Calculated properties

Pd2Ag5 in C2/m, Cu substituting for Ag (site 1 of 3), 1 in 20
functional: MS0
remark: doubtful: it includes the strain energy of another functional's geometry
energy of substitution: 0.24 eV

InAl3N4 in Cmmm, Cd substituting for In, 1 in 4
functional: DFT (PBEsol)
energy of substitution: 1.85 eV

Y3C in Immm, Ca substituting for Y (site 1 of 2), 1 in 27
functional: optB88-vdW
remark: doubtful: it includes the strain energy of another functional's geometry
energy of substitution: 0.53 eV

Mg2ScNi9 in R-3m, Li substituting for Mg, 1 in 6
functional: r2SCAN meta-GGA
energy of substitution: 0.59 eV

rhombohedral Sc3HfPd4 in No. 166, substitutional W on the Hf site, 1 in 4
functional: r²SCAN+SOC
remark: doubtful
energy of substitution: 3.02 eV

tetragonal Ni3AgCu2Sn2 in No. 115, substitutional Zn on the Ag site, 1 in 4
functional: DFT (PBEsol)
energy of substitution: -0.28 eV

monoclinic RhTaO4 in No. 13, substitutional Mn on the Rh site, 1 in 4
functional: r2SCAN meta-GGA
energy of substitution: -2.95 eV

orthorhombic CoNiSi in No. 62, substitutional Pd on the Si site, 1 in 8
functional: DFT (PBEsol)
energy of substitution: 3.00 eV

monoclinic ordered Sb2Se0.5Te2.5 in No. 8, substitutional S on the Te site (site 3 of 5), 1 in 15
functional: DFT-LDA
remark: doubtful: it includes the strain energy of another functional's geometry
energy of substitution: -0.20 eV

Pd7Au in Fm-3m, Zn substituting for Pd (next to 2 Au and 10 Pd), 1 in 28
functional: r²SCAN+rVV10
energy of substitution: -1.45 eV

tetragonal YNiSi in No. 109, substitutional Co on the Ni site, 1 in 10
functional: PET-OMat-S (machine-learned potential)
energy of substitution: 0.44 eV

tetragonal NaAg2PS4 in No. 121, substitutional Si on the P site, 1 in 4
functional: rVV10
energy of substitution: -0.73 eV

trigonal Ga2AlN3 in No. 157, substitutional Sn on the Ga site (site 1 of 2), 1 in 12
functional: LAK
remark: doubtful: it includes the strain energy of another functional's geometry
energy of substitution: 4.06 eV

tetragonal ordered In0.75Al0.25Sb in No. 121, substitutional Cd on the In site (site 2 of 2), 1 in 12
functional: HSE06 hybrid DFT
energy of substitution: 0.80 eV

NbCo4Cu in F-43m, Zn substituting for Co, 1 in 16
functional: optB88-vdW
remark: doubtful: it includes the strain energy of another functional's geometry
energy of substitution: 0.17 eV

purple gold (AuAl2), substitutional Hf on the Au site, 1 in 16
functional: BEEF-vdW
remark: doubtful: it includes the strain energy of another functional's geometry
energy of substitution: 2.48 eV

MgPbF6 in R-3, In substituting for Pb, 1 in 4
functional: MACE-MPA-0 (machine-learned potential)
energy of substitution: -0.18 eV

6H-SiC in No. 186, substitutional Cr on the Si site (site 3 of 3), 1 in 24
functional: DFT (PBEsol)
energy of substitution: 2.86 eV

trigonal ordered In2.5Al0.5NAs2 in No. 156, substitutional Si on the As site (site 1 of 4), 1 in 12
functional: HSE06 hybrid DFT
energy of substitution: 1.65 eV

B20 CoSi, substitutional W on the Co site, 1 in 16
functional: r2SCAN meta-GGA
energy of substitution: 2.42 eV

monoclinic Rb3FeO3 in No. 12, substitutional Cd on the Fe site, 1 in 4
functional: vdW-DF-cx
remark: doubtful: it includes the strain energy of another functional's geometry
energy of substitution: 1.49 eV

monoclinic Sc4SbS2 in No. 11, substitutional Cl on the S site, 1 in 8
functional: HSE06 hybrid DFT
remark: doubtful: it includes the strain energy of another functional's geometry
energy of substitution: 1.93 eV

rhombohedral SrMgAuAg in No. 160, substitutional Hf on the Sr site, 1 in 13
functional: HSE06 hybrid DFT
energy of substitution: 2.01 eV

rhombohedral PtTe in No. 166, substitutional Zr on the Pt site, 1 in 14
functional: HSE06 hybrid DFT
remark: doubtful: it includes the strain energy of another functional's geometry
energy of substitution: -0.74 eV